First-principles data

Crystal & Symmetry & Functional & Energy of mixing from Cu2ZnSiS4 and Ag2ZnSiS4 in the I-4 structure [meV/atom] \\
\hline
tetragonal ZnAgCuSiS4 & No. 82 & DFT (PBEsol) & -0.479 \\